At the PBEsol on r²SCAN geometries level, one impact of a neutral 50 eV Ar atom on m-HfO₂(1̄11) fluorinated to 18.3 F atoms/nm² (normal incidence at 0 K, aimed 0.1 Å off the highest Hf, the path missing an F 1.8 Å above the top by 0.54 Å and a top-level Hf by 0.10 Å, when the force on the projectile is largest) (remark: not checked against measurements; one trajectory, not a mean) shows a potential energy with respect to the substrate at rest and the projectile at infinite separation of 16.00 eV.